Simulation summary

Formula & Space group & Case & Method & Remark & Lattice thermal conductivity at 300 K (free paths limited by boundaries to 20 nm) [W/(m K)] & Lattice thermal conductivity at 300 K (free paths limited by boundaries to 100 nm) [W/(m K)] & Lattice thermal conductivity at 300 K (free paths limited by boundaries to 1000 nm) [W/(m K)] \\
\hline
3C-SiC & F-43m & Se on C's site, charge +2, no free-carrier scattering, 1e20 defects/cm³ & r2SCAN + T-matrix and Boltzmann transport & this method missed its lab check on dopants that give free carriers; the defect's scattering is probably a little low; may not be converged in the phonon mesh & 28.9 & 60.8 & 99.5 \\